DFT results

Calculations on YRhGe (Cmcm) with r2SCAN meta-GGA yield an interband ε$_2$ at 3 eV of 11 and an interband ε$_2$ at 5 eV of 8.3.
Calculations on Pd$_2$GaAl$_2$ (P-3m1, No. 164) with r2SCAN meta-GGA yield an interband ε$_2$ at 0.5 eV of 17, an interband ε$_2$ at 0.75 eV of 13, an interband ε$_2$ at 1 eV of 12, an interband ε$_2$ at 1.25 eV of 11, an interband ε$_2$ at 1.5 eV of 15 and an interband ε$_2$ at 2 eV of 16.
With r2SCAN+rVV10, we obtain for CaY6Te8 (Fm-3m) an interband ε$_2$ at 3 eV of 6.0 and an interband ε$_2$ at 5 eV of 7.2.
With r2SCAN meta-GGA, we obtain for CuAu8Si2 (Immm) an interband ε$_2$ at 3 eV of 8.7 and an interband ε$_2$ at 5 eV of 5.7.
Calculations on LaNiPdGe$_2$ (I-4m2, No. 119) with r2SCAN meta-GGA yield an interband ε$_2$ at 0.5 eV of 52, an interband ε$_2$ at 0.75 eV of 26, an interband ε$_2$ at 1 eV of 19, an interband ε$_2$ at 1.25 eV of 12, an interband ε$_2$ at 1.5 eV of 11 and an interband ε$_2$ at 2 eV of 12.
With r2SCAN+rVV10, we obtain for Sr$_2$Au$_4$GeSb$_3$ (P-4m2, No. 115) an interband ε$_2$ at 3 eV of 12 and an interband ε$_2$ at 5 eV of 6.8.
Calculations on CaSc$_4$Sb$_5$ (Immm, No. 71) with r2SCAN+rVV10 yield an interband ε$_2$ at 0.5 eV of 25, an interband ε$_2$ at 0.75 eV of 14, an interband ε$_2$ at 1 eV of 17, an interband ε$_2$ at 1.25 eV of 17, an interband ε$_2$ at 1.5 eV of 13 and an interband ε$_2$ at 2 eV of 12.
Calculations on Y$_2$ZnGa (P4/mmm, No. 123) with r2SCAN meta-GGA yield an interband ε$_2$ at 0.5 eV of 13, an interband ε$_2$ at 0.75 eV of 10, an interband ε$_2$ at 1 eV of 15, an interband ε$_2$ at 1.25 eV of 28, an interband ε$_2$ at 1.5 eV of 34 and an interband ε$_2$ at 2 eV of 24.
With r2SCAN meta-GGA, we obtain for ScZrMo$_4$ (F-43m, No. 216) an interband ε$_2$ at 3 eV of 21 and an interband ε$_2$ at 5 eV of 15.
Calculations on HfZr$_2$Ru$_3$ (P4/mmm, No. 123) with r2SCAN meta-GGA yield an interband ε$_2$ at 0.5 eV of 24, an interband ε$_2$ at 0.75 eV of 39, an interband ε$_2$ at 1 eV of 27, an interband ε$_2$ at 1.25 eV of 25, an interband ε$_2$ at 1.5 eV of 24 and an interband ε$_2$ at 2 eV of 23.
With r2SCAN meta-GGA, we obtain for LaIrZnGe$_2$ (I-4m2, No. 119) an interband ε$_2$ at 3 eV of 11 and an interband ε$_2$ at 5 eV of 11.
With r2SCAN meta-GGA, we obtain for ScFe$_2$Ge$_2$ (I4/mmm, No. 139) an interband ε$_2$ at 0.5 eV of 41, an interband ε$_2$ at 0.75 eV of 37, an interband ε$_2$ at 1 eV of 31, an interband ε$_2$ at 1.25 eV of 25, an interband ε$_2$ at 1.5 eV of 23 and an interband ε$_2$ at 2 eV of 17.
Calculations on BaCa$_2$Pd (Cmcm, No. 63) with r2SCAN meta-GGA yield an interband ε$_2$ at 0.5 eV of 49, an interband ε$_2$ at 0.75 eV of 41, an interband ε$_2$ at 1 eV of 30, an interband ε$_2$ at 1.25 eV of 26, an interband ε$_2$ at 1.5 eV of 16 and an interband ε$_2$ at 2 eV of 8.5.
Calculations on ZrNiRhAl (F-43m) with r2SCAN meta-GGA yield an interband ε$_2$ at 0.5 eV of 141, an interband ε$_2$ at 0.75 eV of 69, an interband ε$_2$ at 1 eV of 45, an interband ε$_2$ at 1.25 eV of 18, an interband ε$_2$ at 1.5 eV of 14 and an interband ε$_2$ at 2 eV of 13.
Calculations on VRuRhGa (F-43m, No. 216) with r2SCAN meta-GGA yield an interband ε$_2$ at 0.5 eV of 46, an interband ε$_2$ at 0.75 eV of 25, an interband ε$_2$ at 1 eV of 25, an interband ε$_2$ at 1.25 eV of 25, an interband ε$_2$ at 1.5 eV of 29 and an interband ε$_2$ at 2 eV of 32.
Calculations on Sr$_3$Cu$_2$Au$_4$ (C2/m, No. 12) with r2SCAN meta-GGA yield an interband ε$_2$ at 3 eV of 6.9 and an interband ε$_2$ at 5 eV of 4.0.
Calculations on Ca$_2$MgPt$_4$Sn$_3$ (P-4m2, No. 115) with r2SCAN meta-GGA yield an interband ε$_2$ at 0.5 eV of 92, an interband ε$_2$ at 0.75 eV of 50, an interband ε$_2$ at 1 eV of 29, an interband ε$_2$ at 1.25 eV of 21, an interband ε$_2$ at 1.5 eV of 17 and an interband ε$_2$ at 2 eV of 8.3.
With r2SCAN meta-GGA, we obtain for CaAgZn (C2/m, No. 12) an interband ε$_2$ at 0.5 eV of 74, an interband ε$_2$ at 0.75 eV of 39, an interband ε$_2$ at 1 eV of 27, an interband ε$_2$ at 1.25 eV of 20, an interband ε$_2$ at 1.5 eV of 20 and an interband ε$_2$ at 2 eV of 15.
With r2SCAN meta-GGA, we obtain for Mg$_2$Cu$_3$Al (P6$_3$/mmc, No. 194) an interband ε$_2$ at 0.5 eV of 85, an interband ε$_2$ at 0.75 eV of 60, an interband ε$_2$ at 1 eV of 49, an interband ε$_2$ at 1.25 eV of 41, an interband ε$_2$ at 1.5 eV of 24 and an interband ε$_2$ at 2 eV of 26.
Calculations on Sc2Rh2Ga3Ge (Cm) with r2SCAN meta-GGA yield an interband ε$_2$ at 0.5 eV of 54, an interband ε$_2$ at 0.75 eV of 31, an interband ε$_2$ at 1 eV of 23, an interband ε$_2$ at 1.25 eV of 19, an interband ε$_2$ at 1.5 eV of 20 and an interband ε$_2$ at 2 eV of 15.
With r2SCAN meta-GGA, we obtain for Ti$_4$AuAlC$_2$ (P-6m2, No. 187) an interband ε$_2$ at 0.5 eV of 43, an interband ε$_2$ at 0.75 eV of 44, an interband ε$_2$ at 1 eV of 45, an interband ε$_2$ at 1.25 eV of 24, an interband ε$_2$ at 1.5 eV of 23 and an interband ε$_2$ at 2 eV of 15.
With r2SCAN+rVV10, we obtain for ZnAu$_2$GeTe$_4$ (I-42m, No. 121) an interband ε$_2$ at 3 eV of 11 and an interband ε$_2$ at 5 eV of 9.3.
Calculations on LaPdPtZn (R3m, No. 160) with r2SCAN meta-GGA yield an interband ε$_2$ at 0.5 eV of 72, an interband ε$_2$ at 0.75 eV of 60, an interband ε$_2$ at 1 eV of 33, an interband ε$_2$ at 1.25 eV of 22, an interband ε$_2$ at 1.5 eV of 22 and an interband ε$_2$ at 2 eV of 13.
Calculations on Zr$_3$GaP (Cmcm, No. 63) with r2SCAN meta-GGA yield an interband ε$_2$ at 0.5 eV of 64, an interband ε$_2$ at 0.75 eV of 49, an interband ε$_2$ at 1 eV of 32, an interband ε$_2$ at 1.25 eV of 24, an interband ε$_2$ at 1.5 eV of 20 and an interband ε$_2$ at 2 eV of 16.